{"formula": "Sn2HfPbO6", "sg": "P4mm", "xc": "RS-DDH", "calculated energy band gap [eV]": 2.97}
{"formula": "rhombohedral AgCu₂Hf₃S₈", "sg": "R3̄m", "xc": "PET-OMat-S (machine-learned potential)", "V/N [A^3/atom]": 20.3}
{"formula": "monoclinic GeMgN₂", "sg": "Cm", "xc": "vdW-DF-cx", "conduction-band effective mass [m0]": 0.21}
{"formula": "cubic Ag₄AuHf", "sg": "F4̄3m", "case": "lattice parameters set to HfAuCu₄ values", "xc": "DFT-r2SCAN", "average nearest-neighbor distance ⟨dNN⟩ [angstrom]": 2.573, "average distance from the Ag site to its 6 nearest neighbors [angstrom]": 2.434}